Calculated properties

1. amorphous Al2O3 bearing 7.2 fluorine atoms per square nanometer, surface Al atom (bonded to F and 4 O, and to P of the adsorbate; 1.8 Å below the adsorbate-free surface's top heavy atom) beside intact adsorbed PH3, coverage = 0.90/nm2: r²SCAN ΔSCF on r²SCAN+rVV10 geometries (remark: its lab check passed, but had no case like this; one small patch, and a learned potential made the glass; the surface is metastable, as it has a lower form) Al 2p3/2 chemical shift referenced to the substrate's own Al 2p3/2 line 0.54 eV, Al 2p3/2 initial-state shift vs. the substrate line 0.57 eV, final-state relaxation term in BE(Al 2p3/2) − BE(substrate Al 2p3/2) -0.03 eV
2. bare NiAl(110), surface Al atom (bonded to 6 Ni and 4 Al, and to Co of the adsorbate; level with the adsorbate-free surface's top heavy atom) beside intact adsorbed Co(CO)3(NO), coverage 1.08 per nm²: r²SCAN ΔSCF on r²SCAN+rVV10 geometries (remark: its lab check passed, but had no case like this) Al 2p3/2 chemical shift referenced to the substrate's own Al 2p3/2 line -0.04 eV, Al 2p3/2 initial-state shift vs. the substrate line 0.11 eV, final-state relaxation term in BE(Al 2p3/2) − BE(substrate Al 2p3/2) -0.15 eV
3. pristine RuAl(110), surface Al atom (bonded to 6 Ru and 2 Al, and to 2 F of the adsorbate; 0.2 Å above the adsorbate-free surface's top heavy atom) beside reacted SF6 (split into F3S (on Ru), 2 × F (on Al and Ru) and F (on Al)), coverage = 1.00/nm2: RPBE ΔSCF on r²SCAN+rVV10 geometries (remark: its lab check passed, but had no case like this; other products may be lower) Al 2p3/2 chemical shift referenced to the substrate's own Al 2p3/2 line 1.36 eV